First-principles data

Within LAK on r2SCAN geometries, an O atom (bonded to 1 In, 1 Ga and 1 Zn; to 1 In, 2 Ga and 1 Zn without the defect; 2.98 Å from the defect) at an O vacancy with one H 2.6 Å away (charge -1; as H on metal; the missing O was bonded to 1 In and 2 Ga; the metals nearest to the vacant site are Ga at 1.4 Å, In at 1.9 Å, Ga at 2.1 Å, Zn at 3.1 Å and Ga at 3.4 Å) in amorphous InGaZnO_x (In/Ga/Zn molar ratio 1/4/1) (remark: such values missed their lab check; a learned potential made the glass; metals trap two of the electrons, and in HSE06 such forms are almost never as stable as charge +1; the sign means little, as η is near 1) is found to have a ¹⁷O quadrupole coupling C_Q (eQV_zz/h) of -4.52 MHz.

An O atom (bonded to 1 Ga and 2 Zn; 2.91 Å from the defect) at an O vacancy holding one H (charge +1; as H on metal; the missing O was bonded to 1 Ga and 2 Zn; nearest metals Ga at 1.8 Å, Zn at 1.9 Å, Zn at 2.4 Å, Zn at 3.3 Å and Zn at 3.6 Å) in Ga-Zn-O in the amorphous phase (Ga:Zn at. ratio 1:5) was studied in LAK on r2SCAN geometries (remark: such values missed their lab check; a learned potential made the glass), where its ¹⁷O quadrupole coupling C_Q (eQV_zz/h) equals 4.51 MHz.

An O atom (bonded to 3 Ga; 2.05 Å from the defect) at an O vacancy with two H 3.9 and 4.1 Å away (charge 0; as two H on metals; the missing O was bonded to 3 Ga; the metals nearest to the vacant site are Ga at 2.1 Å, Ga at 2.1 Å, Ga at 2.8 Å, Ga at 2.9 Å and Ga at 2.9 Å) in In-Ga-O in the amorphous phase (In:Ga at. ratio 1:5) was studied in LAK on r2SCAN geometries (remark: such values missed their lab check; a learned potential made the glass; includes a lasting rearrangement of the glass), where its ¹⁷O quadrupole coupling C_Q (eQV_zz/h) equals 5.92 MHz.

An O atom (bonded to 1 In, 1 Ga and 1 Zn; 3.25 Å from the defect) at an O vacancy (charge +2; the missing O was bonded to 1 In, 1 Ga and 1 Zn; nearest metals In at 2.1 Å, Ga at 2.4 Å, Zn at 2.7 Å, Ga at 3.6 Å and Ga at 3.7 Å) in InGaZnO4 (amorphous, quench rate = 3 K/ps) was studied in HSE06 on r2SCAN geometries (remark: such values missed their lab check; a learned potential made the glass; includes a lasting rearrangement of the glass), where its ¹⁷O quadrupole coupling C_Q (eQV_zz/h) equals -5.31 MHz.

An O atom (bonded to 1 In and 2 Ga; 2.96 Å from the defect) at an O vacancy with one H 3.6 Å away (charge -1; as H on metal; the missing O was bonded to 1 In and 2 Ga; the metals nearest to the vacant site are In at 1.5 Å, Ga at 1.7 Å, In at 2.5 Å, Ga at 3.0 Å and Ga at 3.3 Å) in In-Ga-O in the amorphous phase (In:Ga at. ratio 1:2) was studied in HSE06 on r2SCAN geometries (remark: such values missed their lab check; a learned potential made the glass; metals trap two of the electrons, and in HSE06 such forms are almost never as stable as charge +1), where its ¹⁷O quadrupole coupling C_Q (eQV_zz/h) equals 5.70 MHz.

Within LAK on r2SCAN geometries, an O atom (bonded to 2 In and 1 Ga; 2.66 Å from the defect) at an O vacancy holding two H (charge 0; as two H on metals; the missing O was bonded to 4 In; nearest metals In at 2.2 Å, In at 2.2 Å, In at 2.3 Å, In at 2.4 Å and Ga at 3.7 Å) in In-Ga-O in the amorphous phase (In:Ga at. ratio 2:1) (remark: such values missed their lab check; a learned potential made the glass) is found to have a ¹⁷O quadrupole coupling C_Q (eQV_zz/h) of 4.67 MHz.

Within DFT (r2SCAN), an O atom (bonded to 1 In and 3 Zn; 2.63 Å from the defect) at an O vacancy holding one H (charge +1; as H on metal; the missing O was bonded to 3 In and 1 Zn; nearest metals In at 2.0 Å, In at 2.1 Å, Zn at 2.5 Å, In at 2.6 Å and Zn at 3.2 Å) in amorphous InGaZnO_x (In/Ga/Zn molar ratio 2/1/3) (remark: such values missed their lab check; a learned potential made the glass) is found to have a ¹⁷O quadrupole coupling C_Q (eQV_zz/h) of 2.89 MHz and a quadrupole asymmetry parameter η of 0.50.

Within HSE06 on r2SCAN geometries, an O atom (bonded to 1 In and 3 Ga; to 1 In and 2 Ga without the defect; 2.67 Å from the defect) at an O vacancy with one H 6.0 Å away (charge -1; as H on metal; the missing O was bonded to 1 In and 2 Ga; the metals nearest to the vacant site are In at 2.0 Å, Zn at 2.3 Å, Ga at 2.5 Å, Ga at 3.0 Å and In at 3.1 Å) in amorphous InGaZnO_x (In/Ga/Zn molar ratio 2/3/1) (remark: such values missed their lab check; a learned potential made the glass; it may ionize in a larger cell; metals trap two of the electrons, and in HSE06 such forms are almost never as stable as charge +1) is found to have a ¹⁷O quadrupole coupling C_Q (eQV_zz/h) of -2.46 MHz.

An O atom (bonded to 1 In and 2 Zn; 3.91 Å from the defect) at an O vacancy with one H 3.6 Å away (charge -1; as H on metal; the missing O was bonded to 1 Ga and 3 Zn; the metals nearest to the vacant site are Zn at 1.2 Å, Ga at 1.6 Å, Zn at 2.4 Å, Ga at 3.0 Å and Ga at 3.5 Å) in amorphous InGaZnO_x (In/Ga/Zn molar ratio 1/3/2) was studied in DFT (r2SCAN) (remark: such values missed their lab check; a learned potential made the glass; metals trap two of the electrons, and in HSE06 such forms are almost never as stable as charge +1), where its ¹⁷O quadrupole coupling C_Q (eQV_zz/h) equals 5.04 MHz and its quadrupole asymmetry parameter η equals 0.75.

Within r2SCAN with semicore states, an O atom (bonded to 1 Ga and 2 Zn at 1.82 to 1.92 Å) in Ga-Zn-O in the amorphous phase (Ga:Zn at. ratio 1:1) (melt-quench model no. 4, without defects) (remark: such values missed their lab check; a learned potential made the glass) is found to have a ¹⁷O quadrupole coupling C_Q (eQV_zz/h) of 5.01 MHz.

An O atom (bonded to 1 Ga and 2 Zn at 1.83 to 1.97 Å) in Ga-Zn-O in the amorphous phase (Ga:Zn at. ratio 1:2) (melt-quench model no. 5, without defects) was studied in LAK on r2SCAN geometries (remark: such values missed their lab check; a learned potential made the glass; the sign means little, as η is near 1), where its ¹⁷O quadrupole coupling C_Q (eQV_zz/h) equals 3.95 MHz.

Within HSE06 on r2SCAN geometries, an O atom (bonded to 3 Ga and 1 Zn; 3.10 Å from the defect) at interstitial H (charge +1; as a hydroxyl; nearest metals Ga at 2.4 Å, Ga at 2.5 Å, Zn at 2.9 Å, In at 3.1 Å and Ga at 3.2 Å) in amorphous InGaZnO_x (In/Ga/Zn molar ratio 1/2/1) (remark: such values missed their lab check; a learned potential made the glass) is found to have a ¹⁷O quadrupole coupling C_Q (eQV_zz/h) of -2.43 MHz.